Crystal & Symmetry & Functional & Remark & Highest optical phonon frequency at Γ [cm^-1] \\
\hline
LuScN2 & C2/m & PET-OMAD-S (machine-learned potential) & without LO-TO splitting & 607 \\